Simulation summary

Compound, Space group, System, observed, Functional, Calculated band gap [eV]
Nb1 Pd1 Si2, P21/m, under 6 GPa, -, DFT-PBE, 0.00
Ga6P3As2Sb, P1, -, -, r2SCAN+D3(BJ), 0.77
Ce1 In3 Rh1 Zn2, P-4m2, in the CeRhCd2In3 lattice, -, DFT-PBEsol, 0.00
In1 O3 Ti1, Pm-3m, -, -, DFT (r2SCAN), 0.00
Sr2MgWO6, I4/m, at 10 GPa, "Sr2MgWO6 (I4/m) at ambient pressure: optical gap = 3.6 eV (onset of absorption, approximate)", DFT-PBE, 3.09
Bi1 Ge2 S5 Sb1, Cm, -1.5% uniaxial deformation along [001], -, HSE06@PBE, 0.61
Mg3P2, P-3m1, +0.5% biaxial strain in the (0001) plane, unstrained Mg3P2 (Ia-3): band gap = 1.6 eV (approximate value), DFT-PBE, 1.25
B5P3As2, R3m, -3% uniaxial strain along [0001], -, hybrid DFT (HSE06), 1.62
3C-SiC, F-43m, -, "band gap = 2.2 eV (3C, bulk)", GW (G0W0 from LDA), 2.29
Cd4 S2 Se1 Te1, Cm, -, -, hybrid DFT (HSE06), 1.33
As2 Ba1 Pd1 Zn1, C2/m, (001)-plane biaxial strain: +0.8%, -, DFT-PBE, 0.00
Cu2 Ga1 In1 O4, P2/m, -, -, r2SCANh, 1.70